{"formula": "Pd3FeZn2", "sg": "P4/mmm, no. 123", "xc": "HSE06", "remark": "doubtful: the run may have ended in a false, metastable or unconverged electronic or spin state", "electronic density of states near the Fermi level (within about 0.2 eV) [states/eV per atom]": 0.217, "degree of spin polarisation around EF [%]": -16.87}
{"formula": "AlB4N5", "sg": "R3m, no. 160", "case": "-0.5% (0001) biaxial strain", "xc": "GFN1-xTB (tight binding)", "strain-induced change in total energy [meV atom⁻¹]": 0.772, "average in-plane normal stress (+ tensile, − compressive) [GPa]": -3.593}
{"formula": "Ta2Nb3V", "sg": "R-3m, no. 166", "xc": "LDA", "electronic density of states near the Fermi level (within about 0.4 eV) [states/eV per atom]": 1.054}
{"formula": "Mn3HgTe4", "sg": "R3m, no. 160", "xc": "HSE06", "remark": "not the ground state", "theoretical energy band gap [eV]": 1.02}